At the r2SCAN on HSE06 geometries level, boron-site copper in boron nitride (F-43m, no. 216) (q = -1, S = 1/2, approximate Cs symmetry) shows a combined contribution of all boron atoms to the net spin magnetisation of 0.01 electrons, a combined contribution of all copper atoms to the net spin magnetisation of 0.52 electrons and a combined contribution of all nitrogen atoms to the net spin magnetisation of 0.47 electrons.

At the r2SCAN on HSE06 geometries level, the boron-yttrium pair (B_Si–Y_Hf) in hafnium(IV) silicate (I41/amd, no. 141) (q = -1, S = 1/2, approximate Cs symmetry) shows a combined contribution of all boron atoms to the net spin magnetisation of -0.01 electrons, a combined contribution of all hafnium atoms to the net spin magnetisation of 0.00 electrons, a combined contribution of all oxygen atoms to the net spin magnetisation of 1.00 electrons, a combined contribution of all silicon atoms to the net spin magnetisation of 0.00 electrons and a combined contribution of all yttrium atoms to the net spin magnetisation of 0.01 electrons.